r2SCAN meta-GGA gives La₂O (lanthanum oxide) (P4/mmm, #123) a D(E) averaged from about 0.2 eV below to about 0.2 eV above E_F of 0.923 states/eV per atom and an average v_F of 4.170 10⁵ m/s.
r²SCAN+SOC predicts that HfTiN2 (P63/mmc) has a D(E) averaged from about 0.2 eV below to about 0.2 eV above E_F of 0.057 states/eV per atom.
vdW-DF2 gives Ti₄GeC₂Bi (P6̄m2, #187) a D(E) averaged from about 0.2 eV below to about 0.2 eV above E_F of 0.631 states/eV per atom.
PBEsol+SOC predicts that the (001) surface of U₂RhC₂ (uranium rhodium carbide) (I4/mmm, #139) (18.5 Å film) (remark: doubtful) has a D(E) averaged from about 0.2 eV below to about 0.2 eV above E_F of 2.066 states/eV per atom, a maximum spin magnetic moment on a single atom of 1.011 μ_B and a maximum absolute m_orb over all atomic sites of 1.166 μ_B.